Computed values

Calculations on the removal of one fluorine atom from an isolated RhHF2 molecule to leave RhHF with r2SCAN-D4//ωB97X-D3(BJ) (remark: not checked against measurements) yield a bond dissociation energy at 0 K of 4.30 eV.